Ba4Sr8MgIn3 (space group I4mm, no. 107)
functional: r2SCAN+SOC
calculated bandgap: 0.0 eV

Sc2CF2 (space group R-3m, no. 166), freestanding sheet, number of layers: 2
functional: r2SCAN+D3(BJ)
conduction band minimum below the vacuum level: 3.8 eV

LaZr8(001) surface (space group I4/mmm, no. 139), slab thickness = 6.8 Å
functional: HSE06
E_vac − EF: 3.4 eV

MnCo4Ge6(001) surface (space group I-42m, no. 121), slab thickness = 4.3 Å
functional: PBEsol+SOC
total magnetic moment per atom: 0.3 Bohr magnetons per atom

CaLa3Rh4Sn8 (space group Cm, no. 8)
functional: PET-OMat-S (machine-learned potential)
G_Hill: 26.09 GPa
polycrystalline Young's modulus (Hill): 69.51 GPa
highest Γ-point phonon frequency of the simulation cell: 176.5 1/cm
ΔE_mix vs. Cmcm CaRhSn2 and Cmcm LaRhSn2: -0.617 meV per atom
ν_VRH: 0.332
vL (polycrystal): 3.613 km s⁻¹

GeGaSbSe (space group P3m1, no. 156)
functional: LDA
remark: doubtful: it relaxed to a cell whose proportions differ from the given one's by over 8%
formation energy from the elements: -0.2 eV per atom

Zr2NbCN2 (space group I4/mmm, no. 139), neutral antisite N on the C sublattice (N_C), 30-atom supercell
functional: r2SCAN
N(E) within ~0.4 eV of EF: 0.306 states/eV per atom

Zr3NbN4 (space group R-3m), (11-20) surface, 8.0 Å film
functional: PET-OMat-S (machine-learned potential)
E_surf: 2.2 J m-2